crystal; symmetry; case; method; result
SnSi6C2Ge5; P1; -; HISS; DOS within ~0.4 eV of E_F 0.059 states/eV per atom
Hf4N3; R3m; -; PBEsol; DOS within ~0.4 eV of E_F 0.428 states/eV per atom
TaTi3C4; Pm-3m; Ge on the C site (Ge_C) (next to 2 Ta and 4 Ti), substitution level 1/16; r2SCAN+SOC; DOS within ~0.4 eV of E_F 0.259 states/eV per atom
Ti2Pt9In; P4/mmm; Mo on the Ti site (Mo_Ti), substitution level 1/4; HSE06; "DOS within ~0.4 eV of E_F 0.307 states/eV per atom; spin polarisation of the electronic states near the Fermi level 14.80 %; net spin magnetic moment per cell 0.895 μB; largest single-site spin moment (m_max) 0.824 μB"
ZrCoPt2; I4/mmm; -; SCAN+rVV10; "DOS within ~0.4 eV of E_F 0.436 states/eV per atom; spin polarisation of the electronic states near the Fermi level -16.50 %; largest single-site spin moment (m_max) 1.950 μB"
ScTi2Al4; I4/mmm; neutral interstitial Sc (Sc_i), 28-atom supercell; HSE06; DOS within ~0.4 eV of E_F 0.533 states/eV per atom
Ca2Rh4NiB4; Fmmm; Zr on the Ca site (Zr_Ca), substitution level 1/8; r2SCAN; DOS within ~0.4 eV of E_F 0.231 states/eV per atom
YPtAs; P6_3/mmc; Ca on the Y site (Ca_Y) (site 2 of 2), Ca doping level: 6.25%; r2SCAN; DOS within ~0.4 eV of E_F 0.236 states/eV per atom